Calculated properties

Crystal, Symmetry, System, Theory, Remark, Principal ¹³C hyperfine coupling constant of smallest magnitude [MHz], ¹³C hyperfine tensor eigenvalue with the second-largest absolute value [MHz], Largest-magnitude principal value of the ¹³C hyperfine tensor [MHz], Core-polarization contribution to the ¹³C isotropic hyperfine coupling constant [MHz]
4H-silicon carbide, "P6_3mc, no. 186", "B–Be complex (B_Si–Be_Si), 4H polytype, charge 0, spin 1/2, on the hexagonal site of Si and the hexagonal site of Si, about C1 symmetry, nucleus: C with 1 Be at 1.81 Å and 3 Si at 1.86 Å, 3.07 Å from the atom with the most spin", DFT-HSE06, the cell is far too small for this state, -0.55, -0.64, 18.1, -7.14
cubic diamond (carbon), -, "Be–Ge complex (Be_C–Ge_C), charge -1, spin 1/2, about C3v symmetry, nucleus: C with 3 C at 1.51 to 1.53 Å and 1 Be at 1.61 Å, 2.52 Å from the atom with the most spin, mean of 3 alike", DFT-HSE06, -, 13.1, 13.5, 37.6, -8.45